third transition state in the aqueous cleavage of the Ge-Ge bond of GeH(OH)2-GeH3 (a cluster model of germanium) by HF with H3O⁺, 3 further explicit waters, etchant at 1 mol/L, its parts already together, associative path; at this point: 2 H transfers by B3LYP-D4/C-PCM => Ge–Ge(leaving group) distance 4.707 angstrom, imaginary-mode frequency ν_i (magnitude) 621 cm^-1
amorphous phase of In-Ga-Zn-O with 4:1:1 cation stoichiometry, O atom (bonded to 2 In and 1 Ga; 2.71 Å from the defect) at interstitial H (charge +1; as a hydroxyl; nearest metals Ga at 2.3 Å, Ga at 2.6 Å, In at 2.7 Å, Zn at 3.2 Å and In at 3.2 Å) by LAK on r2SCAN geometries (remark: such values missed their lab check; a learned potential made the glass) => oxygen-17 quadrupolar coupling C_Q 3.19 MHz